[RPBE//r2SCAN+rVV10] CuCl2(001) slab, reaction Cu* + Cl* + iPrOH(g) → Cu(OiPr)* + HCl(g) at a top Cu atom (originally bonded to 4 Cl), surface unit cell of 1.67 nm² (remark: not checked against measurements; a lower magnetic state may exist; its electronic state is in doubt): reaction energy of the ligand's uptake = 1.13 eV
[PBE0-D3(BJ) on r2SCAN+rVV10 geometries] a-CaMgSi2O6, reaction Ca-O + HF → Ca-F + H-O of one molecule with one Ca-O bond, one reaction site selected for a low transition state, bond length 2.31 Å, 6 O on the attacked Ca, 1 Si and 2 Ca on the leaving O, angles to that bond at O of 108° and 132° (remark: a learned potential made the glass): calculated Γ-point band gap of the cell before the molecule is introduced = 6.39 eV
[r²SCAN] F at the Σ3 (112)[1-10] coherent twin boundary in bcc W, solute in place of W, solute density per area 1.36 nm⁻²: shortest fluorine-tungsten distance = 2.12 angstrom, Bader charge q_B of the F impurity = -0.79 e, dilation normal to the GB plane relative to the clean GB = -0.03 angstrom
[rev-vdW-DF2] hydroxylated m-HfO2(-111) with 2.3 terminal and 2.3 bridging OH groups per nm², band of the antisymmetric C-H stretch of CH3 bonded to C (3 modes per cell) at the reacting site after the step O-H* + AlEt3 → O-AlEt2* + C2H6, 1.3 nm² supercell (remark: such values missed their lab check in r2SCAN+rVV10; the product may have lower forms): intensity-weighted band centre (harmonic) = 2962 1/cm
[r²SCAN] antimony interstitial in amorphous Ru50Zr50, seeded in the largest open-volume sites and relaxed, site-averaged (remark: not checked against measurements; a learned potential made the glass): incorporation energy with respect to bulk Sb = -0.34 eV, E_sol(TS) of the lowest-barrier hop, ref. bulk Sb = 0.87 eV
[HSE] hexagonal La2O3 in P-3m1, trigonal, silicon incorporated on the lanthanum sublattice complexed with an oxygen vacancy, charge +2, spin 1/2, on the O site with 6 La at a mean 2.73 Å, about Cs symmetry, nucleus: La with 6 O at 2.33 to 2.66 Å, 3.85 Å from the atom with the most spin, mean of 2 alike: Voronoi spin population of the atom = 0.151 electrons, s-orbital spin population in the atom's PAW sphere = 0.004 electrons, p contribution to the site's PAW-sphere spin magnetisation = 0.011 electrons, d-projected spin magnetization within the atom's PAW sphere = 0.024 electrons, f-orbital spin population in the atom's PAW sphere = 0.007 electrons
[HSE] BN in F-43m, Mg on B's site, net spin 2 μB at charge +1 and 1 μB at charge 0 (remark: the carrier changes its orbital on the way; from an extrapolated curve; such barriers missed their lab check, and real ones can be far lower): Marcus barrier for hole capture in charge state 0 = 0.05 eV
[r²SCAN] SiC in P63mc, hexagonal, substitutional Cl on the C site at the Si core of the basal 30° Shockley partial dislocation, 4H polytype, Burgers vector 1/3⟨1-100⟩, line along ⟨11-20⟩, glide plane (0001), core structure: glide set, with its core atoms paired along the line, one defect per 12.3 Å of line (remark: this method missed its lab check in Si): E_b to the dislocation (q = +3, E_b > 0 attractive) = 1.01 eV, E_b to the dislocation (q = +2, E_b > 0 attractive) = 1.05 eV, E_b to the dislocation (q = +1, E_b > 0 attractive) = 1.45 eV, E_b to the dislocation (q = 0, E_b > 0 attractive) = 1.42 eV, E_b to the dislocation (q = -1, E_b > 0 attractive) = 1.42 eV
[r2SCAN with a full core hole] amorphous 1:4:1 indium-gallium-zinc oxide, O atom (of a hydroxyl; neighbours Ga at 1.93 Å (which has 4 O), In at 2.21 Å (5 O); H at 0.974 Å; 0.97 Å from the defect) at interstitial H (charge +1; as a hydroxyl; nearest metals Ga at 2.4 Å, Ga at 2.6 Å, In at 2.6 Å, Zn at 2.8 Å and In at 3.3 Å), 1 eV smearing, energy calibration from the experimental ZnO peak position (remark: not checked against measurements; a learned potential made the glass; includes a lasting rearrangement of the glass): O K-edge XAS peak cross-section (1st of 2 peaks) = 1.38 Mb, O K-edge absorption cross section at the 2nd of 2 peaks = 0.46 Mb
[r2SCAN+rVV10] a bilayer of GaSe-type Ga2SSe (Se-Ga-Ga-S from the bottom) on PtSe2 sliding from AbC AbbA to AbC BccB stacking, sites lettered from the bottom, anions in capitals, strained to a common lattice (remark: not checked against measurements): a = 3.675 angstrom, ε_biax(PtSe2 layer) = -0.32 %, biaxial strain of the GaSe-type Ga2SSe (Se-Ga-Ga-S from the bottom) layer = 0.31 %, magnitude of the electrostatic potential step across a lone GaSe-type Ga2SSe layer on this lattice = 0.214 V, Δ(V_vac,top − V_vac,bottom) = -67.8 mV, switchable 2D polarization (half the absolute change in out-of-plane dipole moment per unit area) = 0.300 pC/m
[DD-RSH-CAM] ordered Ga0.125Al0.875N in Cm, monoclinic, strontium incorporated on the aluminum sublattice, ordered alloy, Wyckoff position 2a, coordinated by 4 N at an average distance of 1.90 Å (remark: a lower state may be missing; this method missed its lab check on levels): free-to-bound emission linewidth at room temperature (electron capture in charge state 0) = 0.60 eV
[PBEsol + SOC + Landauer transport] W at the Σ9 (221)[1-10] symmetric tilt grain boundary in fcc Ir, solute in place of Ir, solute density per area 1.13 nm⁻² (remark: the same calculation in r2SCAN missed its lab check on pure metals' clean boundaries; may not be converged): impurity-induced excess boundary resistance (resistance × area) = 0.055 fΩ m², specific resistance = 0.726 fΩ m², mean electron reflection probability = 57.6 %, area-normalized Landauer conductance = 0.7935 ×10¹⁵ S/m²
[r²SCAN] zincblende Si0.5Ge0.5 in F-43m, cubic, gold incorporated on the silicon sublattice, chemically ordered alloy, most stable configuration at every charge state (remark: the spin is unsure; not checked against measurements): lowest eigenvalue of the elastic dipole tensor in charge state +1, with the Fermi level at the VBM (positive for lattice expansion) = -1.4 eV, middle eigenvalue of the elastic dipole tensor, charge state +1, E_F at the valence band maximum (positive for lattice expansion) = -1.4 eV, largest principal value of the elastic dipole tensor in charge state +1 with the Fermi level at the VBM (positive for lattice expansion) = 11.3 eV
[LC-ωPBE-D3(BJ)/SMD//B3LYP-D4] the aqueous cleavage of the Ga-N bond of Ga(OH)2(H2O)-NHGa(OH)2(H2O) (a cluster model of GaN) by HF2⁻, 3 further explicit waters, etchant at 1 mol/L, a path on which the metal first binds the new group (remark: this method missed its lab check; the metal has fewer neighbors than in many solids, so may react far more easily than its film; the metal may hold too few waters; ωB97M-V's barriers on metals are below measured ones; forms with a further bridge, which can be much lower, were left out): Gibbs free energy barrier at 25 °C (largest rise from the reactants or any preceding minimum) = 57.1 kJ/mol, lg(k/s⁻¹) per bond from Eyring theory at 25 °C and c(etchant) = 1 mol/L = 2.8
[PW6B95-D3(BJ)//ωB97X-D3(BJ)] reactant complex of the gas-phase silylation Mo(N(CH3)2)4 + SiH2Cl2 → Mo(N(CH3)2)3(SiHCl2) + HN(CH3)2, total electron spin 0 (remark: not checked against measurements): ΔH_298 with respect to the isolated reactants = -29.4 kJ/mol
[harmonic transition-state theory on rev-vdW-DF2] decomposition step of surface-bound cyclic CCCHCHCHCH to cyclic CCCCHCHCH plus adsorbed H on Si/Ti-terminated Ti5Si3(0001) (remark: this method missed its lab check on barriers; the program warned about an electronic state): log10 of the forward rate constant in s⁻¹ at 200 °C = 1.5, log10 of the forward rate constant in s⁻¹ at 300 °C = 3.4, log10 of the forward rate constant in s⁻¹ at 400 °C = 4.8, log10 of the site-normalized backward rate constant in s⁻¹ at unit coverages, 300 °C = -4.2
[optB88-vdW on rev-vdW-DF2 geometries] bare (10-10) surface of AlN, ordered monolayer of the carboxylic acid C7HF5O2 (R-COOH → RCOO* + H*, R = pentafluorophenyl, H* on a surface anion) (remark: not checked against measurements; a small difference, which magnifies errors): energy change per molecule added on taking the packing density from 2.59 to 3.24 per nm² (negative if energy is released) = -5.9 eV, energy change per molecule added on taking the packing density from 3.24 to 4.32 per nm² (negative if energy is released) = -3.3 eV
[optB88-vdW//rev-vdW-DF2] Ru(dmpd)2* → Ru(CH3C(CH)CHC(CH2)CH3)(dmpd)* + H* on Ru(0001) with 3.8 NH nm⁻² preadsorbed, 1.59 nm² cell, dmpd: 2,4-dimethylpentadienyl (remark: the same calculation in rev-vdW-DF2 missed its lab check on clean surfaces' barriers): E_a from the adsorbed reactant = 0.23 eV, transition-state energy relative to that on the clean surface, both referenced to the gas phase = 0.62 eV
[r2SCAN molecular dynamics] clean Pd(111), recoil ejection of Pd from the surface, topmost Pd atom kicked along the outward surface normal, bonded by 9 Pd-Pd bonds, 0.79 nm² supercell, T = 0 K (remark: this method missed its lab check on differences between elements' cohesive energies; r2SCAN probably overstates the slab's magnetism; from the kinematics of one elastic head-on hit from behind, so not a sputtering threshold): He ion energy required to give the threshold recoil in a head-on elastic collision = 39.3 eV, Ne ion energy required to give the threshold recoil in a head-on elastic collision = 10.2 eV, Ar ion energy required to give the threshold recoil in a head-on elastic collision = 6.92 eV, Kr ion energy required to give the threshold recoil in a head-on elastic collision = 5.57 eV, Xe ion energy required to give the threshold recoil in a head-on elastic collision = 5.55 eV, min. e-beam energy for threshold recoil = 219 keV
[PBEsol (partly with r2SCAN force constants) + T-matrix and Boltzmann transport] ZB InAs, cobalt incorporated on the indium sublattice, charge state -1, 3 unpaired electrons, free-carrier scattering neglected (remark: the same calculation in r2SCAN missed its lab check on dopants that give free carriers; the defect's scattering is probably a little low; leaves out scattering by the defect's spin or reorientation; the host's gap nearly or wholly closes in this functional): κ_lat(300 K) at a defect concentration of 1×10¹⁷ cm⁻³ = 20.8 W/m·K, lattice component of the thermal conductivity at room temperature with 1 × 10¹⁸ defects per cm³ = 20.7 W/m·K, phonon thermal conductivity at room temperature and a defect density of 1 × 10¹⁹ cm⁻³ = 19.9 W/m·K, lattice thermal conductivity κ_L (300 K, 1e20 defects/cm³) = 15.6 W/m·K, k_L (300 K, defect conc. 1e21 cm⁻³) = 8.14 W/m·K
[r²SCAN] zincblende AlAs in F-43m, cubic, carbon incorporated on the arsenic sublattice, charge -1, Td symmetry, local vibrational mode: the 4th highest of 4, mostly of atoms other than the defect's C, 3-fold degenerate, in a phonon gap (remark: its lab check passed, but had no case like this): mode frequency (harmonic) = 257 1/cm, harmonic vibrational wavenumber after ¹²C → ¹³C isotopic substitution of the defect's C = 256 1/cm
[HISS] C_O with added H near the a-SiO2/a-InGaZnO4 interface, d_int = 1.7 Å (in a-InGaZnO4, from interface #1) (remark: one site in one model; the passivant doesn't stay bonded at the defect; its depth differs with its charge; not checked against measurements): energy released on binding a free H atom, with the defect in charge state 0 both before and after = 3.62 eV
[rev-vdW-DF2] Al-doped Rh(111)/bilayer graphene coincidence interface, one solute atom per 0.81 nm², matched at 13:16 surface cells, rotated by 13.9°, graphene strained by -1.6% and -1.6% (remark: the same calculation in r2SCAN missed its lab check; an idealized interface, with no sites tried inside the graphene): Rice-Wang change in work of separation per solute atom, solute on the Rh fracture surface (negative if embrittling) = -0.04 eV
[DD-r2SCAN] wurtzite GaN, interstitial tantalum atom, total spin moment of 1 μB in the +2 charge state and 0 μB in the +1 charge state, with a metastable structure in the +2 charge state (remark: the same atoms are lower as another defect): configuration-coordinate difference ΔQ between the q = +2 and q = +1 equilibrium geometries = 6.42 amu^½ Å, max. atomic displacement, +2/+1 = 0.42 angstrom
[r²SCAN] amorphous 3:2:1 indium-gallium-zinc oxide, O atom (bonded to 1 In, 1 Ga and 1 Zn; 3.47 Å from the defect) at interstitial H (charge +1; as a hydroxyl; nearest metals Ga at 2.4 Å, In at 2.6 Å, Ga at 2.7 Å, Ga at 2.7 Å and In at 3.2 Å) (remark: not checked against measurements; a learned potential made the glass; without the cell's charged background, about 0.2 eV higher per unit of positive charge; with the core hole its sign may differ): initial-state O 1s core-level shift (CLS) from the mean O binding energy in the defect-free film = 0.18 eV, O 1s binding energy shift without final-state effects, relative to the same atom in the absence of the defect = 0.08 eV
[r2SCAN on HSE06 geometries] α-Al2O3 in R-3c, rhombohedral, zinc incorporated on the aluminum sublattice complexed with an interstitial hydrogen atom, charge +2, spin 1, about C1 symmetry, nucleus: Zn with 3 O at 1.86 to 1.89 Å, part of the defect, 3.12 Å from the atom with the most spin (remark: the isotropic part lacks core polarization): isotropic hyperfine coupling constant of ⁶⁷Zn = 0.23 MHz, b(⁶⁷Zn) (hyperfine convention A∥ = a + 2b) = 0.06 MHz
[LDA] anatase TiO2 with 2 W for Ti and 1 Ti vacancy in 16 formula units, lowest arrangement found, stress-free, space group C2, the ideal anatase cell's axes a ≤ b, single domain at 0 K and fixed strain (remark: the same calculation in r2SCAN+rVV10 missed its lab check): large-signal permittivity along b over ±1 MV/cm = 51.9, field-induced polarization at 1 MV/cm along the b axis, for the stiffer field polarity = 4.50 μC cm⁻², energy-storage density W at E = 1 MV/cm (E ∥ b, stiffer polarity) = 2.24 J/cm³, induced polarization along b at 1 MV/cm for the field polarity with the larger response = 4.51 μC cm⁻², energy storage density at 1 MV/cm along b, in the softer direction = 2.24 J/cm³
[r²SCAN] Ag substituting for Ti at the (113) twin boundary in C54 TiSi2, 1.4 solute atoms per nm², with a the shortest axis and c the longest (remark: not checked against measurements): ΔE_seg, most stable site, referenced to the like site in bulk TiSi2 (negative for binding) = -1.60 eV
[r²SCAN] amorphous Ga-Zn oxide (Ga:Zn = 1:5), Zn atom (bonded to 4 O; 3.23 Å from the defect) at interstitial H (charge -1; as H on metal; nearest metals Zn at 1.7 Å, Zn at 1.7 Å, Ga at 2.9 Å, Zn at 3.2 Å and Zn at 3.2 Å) (remark: not checked against measurements; a learned potential made the glass; usually not the lowest form at this charge; without the cell's charged background, about 0.2 eV higher per unit of positive charge; with the core hole its sign may differ): initial-state Zn 1s core-level shift (CLS) from the mean Zn binding energy in the defect-free film = -0.09 eV, Zn 1s binding energy shift without final-state effects, relative to the same atom in the absence of the defect = -0.30 eV
[HSE06 (partly with r2SCAN force constants) + T-matrix and Boltzmann transport] diamond-cubic Ge, substitutional tellurium dopant, 1 × 10²⁰ neutral defects per cubic centimeter (remark: the same calculation in r2SCAN missed its lab check; from a small supercell, whose images affect the defect strongly; the force constants are rough): ⟨τ_ph-def⁻¹⟩ at 0.5 THz = 0.082 ns⁻¹, ⟨τ_ph-def⁻¹⟩ at 1 THz = 1.5 ns⁻¹, ⟨τ_ph-def⁻¹⟩ at 1.5 THz = 13 ns⁻¹, ⟨τ_ph-def⁻¹⟩ at 2 THz = 83 ns⁻¹, ⟨τ_ph-def⁻¹⟩ at 3 THz = 40 ns⁻¹, ⟨τ_ph-def⁻¹⟩ at 4 THz = 26 ns⁻¹
[r2SCAN+rVV10] clean Mo(110), C atom (bonded to O and 2 C; one of 2 alike) of intact adsorbed Ru(acac)3, θ = 0.65 nm⁻² (remark: partly dissociated, with a bond stretched by over 18%; at best metastable, as a reacted form is lower): bonded C–O distance = 1.27 angstrom, shortest C–C bond = 1.41 angstrom, largest bonded C–C distance = 1.50 angstrom, height along the surface normal, measured from the adsorbate-free slab's topmost heavy atom = 5.1 angstrom
[GGA-PBEsol] amorphous InGaZnO4 with 6.9 OH/nm², band of the Ga-O stretch of O bonded to Ga and Si (mixed with the Si-O stretch of O bonded to Ga and Si; 2 modes per cell) at the reacting site after the step O-H* + O-SiH3* → (O)2SiH2* + H2 (earlier: SiH3(NiPr2) binds at O-H and loses NiPr2 as HNiPr2), 1.2 nm² supercell (remark: not checked against measurements; one small patch, and a learned potential made the glass; the product may have lower forms): infrared intensity per cell for polarization perpendicular to the surface = 16 km/mol